compound & method & remark & result \\
\hline
Nb(110) bonded to CdF$_{2}$(111) (fluorite structure) & r²SCAN+rVV10 with HSE06 band edges & - & n-type barrier height -0.01 eV \\
GaAs$_{1-x}$Sb$_{x}$ (x = 0.5625)/In$_{x}$Al$_{1-x}$As (x = 0.6875) grown on InP(001) & HSE06+SOC & - & conduction band offset E$_{c}$(In$_{0.6875}$Al$_{0.3125}$As) − E$_{c}$(GaAs$_{0.4375}$Sb$_{0.5625}$) -0.237 eV; valence band offset E$_{v}$(GaAs$_{0.4375}$Sb$_{0.5625}$) − E$_{v}$(In$_{0.6875}$Al$_{0.3125}$As) 0.547 eV; calculated band gap E$_{g}$ of GaAs$_{0.4375}$Sb$_{0.5625}$ 0.693 eV; calculated band gap E$_{g}$ of In$_{0.6875}$Al$_{0.3125}$As 1.003 eV \\
chalcopyrite AgGaTe$_{2}$(101) grown on chalcopyrite ZnSnSb$_{2}$(101), lattice match 2 & DFT-HSE06 & this method missed its lab check & valence band offset E$_{v}$(AgGaTe$_{2}$) − E$_{v}$(ZnSnSb$_{2}$) -0.50 eV; conduction band offset E$_{c}$(AgGaTe$_{2}$) − E$_{c}$(ZnSnSb$_{2}$) 0.20 eV \\
P21/m Ta2Se3(10-1) on Fm-3m Au(110) & r²SCAN+rVV10 & - & work per unit area to separate the interface into two free surfaces 1.03 J/m^2; shortest interfacial contact distance 2.55 Å; contact potential difference -0.49 eV \\